[r2SCAN] La₂Pd₄SnSb₃ (space group P4̄m2): reflectivity at 450 nm = 42 %, reflectivity at 550 nm = 48 %, reflectivity at 633 nm = 50 %, reflectivity at 650 nm = 50 %
[r2SCAN] Sc₆Fe₂Sn (space group Immm): Sc 3d electron count per atom (filled states) = 1.9, band center ε_3d − E_F of occupied Sc states = -1.38 eV, Fe 3d electron count per atom (filled states) = 6.9, band center ε_3d − E_F of occupied Fe states = -2.24 eV, Sn 5s electron count per atom (filled states) = 1.4, band center ε_5s − E_F of occupied Sn states = -7.87 eV
[r2SCAN+rVV10] Fr5CuPoO2 (space group P4/mmm): convex hull distance ΔE_hull = 0.0 meV per atom, mass density = 6.63 g cm⁻³, formation energy with SOC = -1.104 eV atom⁻¹
[r2SCAN] YZrNi2 (space group Amm2): orbital-resolved DOS at E_F for Y 4d (eV⁻¹ per Y atom) = 0.75, orbital-resolved DOS at E_F for Zr 4d (eV⁻¹ per Zr atom) = 1.00, orbital-resolved DOS at E_F for Ni 3d (eV⁻¹ per Ni atom) = 0.31